Simulation summary

Calculations on a surface Si atom (bonded to 3 N, and to O of the adsorbate; 1.5 Å below the adsorbate-free surface's top heavy atom) beside reacted W(CO)6 (turned into C6H2NO6W (with NH2 from the slab, on Si)) on β-Si<sub>3</sub>N<sub>4</sub> (0001) with surface densities of 6.0 nm⁻² for NH<sub>2</sub> and 6.0 nm⁻² for NH (coverage = 0.67/nm2) with r2SCAN+rVV10 (remark: other products may be lower) yield a shortest Si–N bond of 1.70 angstrom, a longest Si-N bond distance of 1.71 angstrom and a Si–O bond length to the adsorbate of 1.71 angstrom.